formula  symmetry  functional  remark  result
Ba2NiTe2F2  P-4m2  DFT (r2SCAN)  -  5p orbital population per Te atom (occupied states) 4.8; normalized first moment of the occupied Te 5p projected density of states about E_F -2.43 eV; 2p orbital population per F atom (occupied states) 5.7; normalized first moment of the occupied F 2p projected density of states about E_F -5.49 eV
MgSb  Pnma  r2SCAN+rVV10  -  formation energy from the elements -0.3 eV per atom
CdTl2GeS4  I-42m, no. 121  r2SCAN+SOC  -  SOC-induced valence-band spin splitting 0.00 meV; conduction-band spin splitting 0.00 meV; CB spin-splitting coefficient α 0.12 eV Å
LaSc2Co  P4/mmm  DFT (r2SCAN)  -  average Bader charge of La -0.22 e; average Bader charge of Sc 1.17 e; average Bader charge of Co -2.11 e
ScRhSn2  Cmcm  DFT (r2SCAN)  -  V_zz(Sc) -1.62 ×10²¹ V/m²; EFG asymmetry (Sc) 0.80; Sc quadrupolar coupling constant C_Q (absolute value) 8.63 MHz; Sc NQR frequency ν_NQR (highest line) 1.72 MHz; V_zz(Rh) 3.38 ×10²¹ V/m²; EFG asymmetry (Rh) 0.93
KW3Cl9  P-31m  r2SCAN+U shifted to the HSE06 gap  -  RI (long-wavelength limit) 2.19; electronic part of the relative permittivity (ε_el) 4.80; refractive index n (λ = 589 nm) 2.38; static electronic birefringence 0.052; birefringence at a wavelength of 589 nm 0.243; lowest photon energy with direct absorption coefficient α_dir ≥ 1 μm⁻¹ 1.59 eV
Al4Au4La  P4_2/nmc, no. 137  DFT (r2SCAN)  -  reflectance at 450 nm 57 %; reflectance at 550 nm 60 %; reflectance at 633 nm 61 %; reflectance at 650 nm 62 %
GaIn2Sr4  R-3m, no. 166  DFT (r2SCAN)  -  V/N 37 A^3/atom
C12H12N2O3  P-1  r2SCAN+rVV10  -  average Bader charge of C 0.17 e; average Bader charge of H 0.10 e; average Bader charge of O -0.75 e; average Bader charge of N -0.49 e
Ca2SrSe3  Immm, no. 71  r2SCAN+SOC  -  spin-orbit splitting energy Δ_0 of the valence band 0.40 eV; SOC-induced valence-band spin splitting 0.00 meV; valence-band spin-splitting coefficient α 0.00 eV Å; conduction-band spin splitting 0.00 meV; CB spin-splitting coefficient α 0.00 eV Å
GaInCa  P6_3mc, no. 186  DFT (r2SCAN)  -  elastic stiffness constant C11 110 GPa; elastic stiffness constant C12 37.7 GPa; elastic stiffness constant C13 20.5 GPa; elastic stiffness constant C33 80.0 GPa; elastic stiffness constant C44 49.6 GPa
Rb2CeYSe4  P2/m  r2SCAN+rVV10  -  m_e* (DOS) 1.6 m_e; conduction-band effective DOS at 300 K 5.2e+19 cm^-3; energy separation to the next conduction band of the same spin 0.01 eV; density-of-states mass m_d* for holes 26 m_e; effective density of states for holes at T = 300 K 3.4e+21 cm^-3; VB1–VB2 splitting in the spin channel of the VBM 1.50 eV
Ta2RhC  R-3m  DFT (r2SCAN)  -  dip position in the reflection spectrum 440 nm; reflectance at the dip 44 %
Y4N2S3  Pnnm, no. 58  DFT (r2SCAN)  -  mean Bader basin volume V_Bader of Y 14.7 Å3; mean Bader basin volume V_Bader of N 17.3 Å3; mean Bader basin volume V_Bader of S 30.0 Å3
Cs2KTlO3  C2/m  r2SCAN+rVV10  -  average Bader charge of Cs 0.81 e; average Bader charge of K 0.81 e; average Bader charge of Tl 1.27 e; average Bader charge of O -1.23 e
Ir6RuV  P4/mmm, no. 123  DFT (r2SCAN)  -  absorptive part of the interband relative permittivity at 3 eV 26; absorptive part of the interband relative permittivity at 5 eV 8.7
Ge3BF9  P2_1/c, no. 14  r2SCAN+rVV10  -  V/N 14 A^3/atom
Ir2Cu3  R-3m  DFT (r2SCAN)  -  5d orbital population per Ir atom (occupied states) 8.0; normalized first moment of the occupied Ir 5d projected density of states about E_F -3.35 eV; 3d orbital population per Cu atom (occupied states) 9.7; normalized first moment of the occupied Cu 3d projected density of states about E_F -2.78 eV
GaNiFeTi  F-43m, no. 216  DFT (r2SCAN)  -  absorptive part of the interband relative permittivity at 0.5 eV 61; absorptive part of the interband relative permittivity at 0.75 eV 41; absorptive part of the interband relative permittivity at 1 eV 31; absorptive part of the interband relative permittivity at 1.25 eV 21; absorptive part of the interband relative permittivity at 1.5 eV 21; absorptive part of the interband relative permittivity at 2 eV 19
AlIn2Pd4Ca  R-3m, no. 166  DFT (r2SCAN)  -  bulk modulus K 74 GPa
ThNaCsBr6  P-31c, no. 163  r2SCAN+rVV10  -  V_zz(Cs) -1.02 ×10²¹ V/m²; EFG asymmetry (Cs) 0.00; Cs quadrupolar coupling constant C_Q (absolute value) 0.084 MHz; Cs NQR frequency ν_NQR (highest line) 0.018 MHz; V_zz(Na) -0.017 ×10²¹ V/m²; EFG asymmetry (Na) 0.00
Sc2Pt2GaAl3  Cm  DFT (r2SCAN)  metallic, and in good metals electrons carry most of the heat  Pugh's ductility index (B/G) 1.98; longitudinal elastic wave velocity (v_l) 5.25 km s⁻¹; transverse wave speed c_T 2.88 km s⁻¹; Debye-averaged speed of sound 3.22 km s⁻¹; T_D 371 K; minimum lattice thermal conductivity 0.92 W/mK
Ba2GeP2  P21/c  r2SCAN+rVV10  -  DOS-weighted average of E − E_VBM over occupied P 3p states -1.85 eV
RhGaMgO4  Imma, no. 74  DFT (r2SCAN)  -  4s orbital population per Ga atom (occupied states) 0.5; DOS-weighted average of E − E_VBM over occupied Ga 4s states -7.40 eV; 4p orbital population per Ga atom (occupied states) 0.7; DOS-weighted average of E − E_VBM over occupied Ga 4p states -5.49 eV; 4d orbital population per Rh atom (occupied states) 7.3; DOS-weighted average of E − E_VBM over occupied Rh 4d states -2.54 eV